crystal & symmetry & system & theory & Ge–Si interatomic distance (4 closest Si neighbours) [Å] & radial force constant k$_{r}$ between Ge and each of its 4 nearest Si neighbours [eV/Å²] \\
\hline
3C-SiC & F$\bar{4}$3m & Ge at the C position (GeC), charge-neutral & PBEsol & 2.17 & 16.6 \\